Calculated properties

When a Ga atom (with a share of the trapped electrons; neighbours O at 1.96, 1.97 and 1.97 Å; nearest metal Zn at 2.66 Å; 1.22 Å from the defect) at an O vacancy (charge 0; the missing O was bonded to 2 Ga and 2 Zn; nearest metals Ga at 1.2 Å, Zn at 1.8 Å, Zn at 1.9 Å, Ga at 2.6 Å and Ga at 2.9 Å) in reduced-density amorphous InGaZnO4 (ρ = 5.53 g cm⁻³) is calculated with r2SCAN ΔSCF (remark: not checked against measurements; a learned potential made the glass), the ΔE_B(Ga 2p) with respect to the pristine-film Ga average is 0.27 eV.